## rubidium lead bromide (Pnma)
DFT-r2SCAN results
mean electron effective mass: 0.63 electron masses

## zinc blende cadmium sulfide
DFT-PBEsol results
mean electron effective mass: 0.11 electron masses
experiment: CdS (P63mc): electron mass = 0.2 m_e (300 K)

## MgCdSeTe (Pmn21)
DFT-HSE06 results
mean electron effective mass: 0.16 electron masses

## 2H-molybdenum ditelluride (P63/mmc)
DFT (LDA) results
mean electron effective mass: 0.44 electron masses

## zinc blende SiGe, -1% uniaxial strain along [001]
DFT (LDA) results
mean electron effective mass: 0.26 electron masses

## Ruddlesden-Popper Sr2TiO4 (I4/mmm), +1.5% shear strain between [110] and [001]
DFT-HSE06 results
remark: doubtful
mean electron effective mass: 0.61 electron masses

## YBiO4 (I41/amd), -2.4% biaxial strain in the (001) plane, other dimensions held
DFT-PBEsol results
mean electron effective mass: 0.23 electron masses

## MgIn2Se4 (P-42m)
MS-B86bl results
mean electron effective mass: 0.17 electron masses

## CuNCO (Cm)
r2SCAN+rVV10 results
mean electron effective mass: 1.35 electron masses

## RhCs3F6 (C2/m), +2% uniaxial strain along [010]
DFT-r2SCAN results
remark: doubtful
mean electron effective mass: 2.20 electron masses

## silver chromium thiophosphate (P2/c), -1.2% uniaxial strain along [001]
r2SCAN+rVV10 results
remark: not the ground state
mean electron effective mass: 1.48 electron masses

## Se (R-3), at 1.5 GPa
HSE06+D3 results
mean electron effective mass: 0.39 electron masses